formula & method & μ$_{e}$ from full e–ph matrix elements [cm² V⁻¹ s⁻¹] \\
\hline
chalcopyrite LiInSe$_{2}$ & full matrix elements in PBEsol, on HSE06's bands & 230 \\